According to r2SCAN, Th6Si2P (I4/mcm) has a net magnetic moment μ of 0.00 μ_B/atom.